Simulation summary

At the PET-MAD-S 1.6 (machine-learned potential) level, PbCuPF (P4/mmm) shows a bulk elastic modulus of 64 GPa.
According to DFT (PBEsol), Ti2O3 (P-31c) (remark: doubtful: it includes the strain energy of another functional's geometry) has an energy relative to the Pnma phase of 101.1 meV/atom.